At the PBE+D3(BJ) level, GaIn4Sb2P3 (Cm) (remark: doubtful: it includes the strain energy of another functional's geometry) shows an energy of mixing from In4GaP5 and In4GaSb5 in the Imm2 structure of 43.44 meV/atom.